Calculated properties

r2SCAN meta-GGA predicts that B2 MgAg (+1.5% biaxial strain in the (001) plane) (remark: doubtful: the k-mesh, or the interpolation on it, may be too coarse) has a direction-averaged in-plane stress σip (positive for tension) of 1.084 GPa.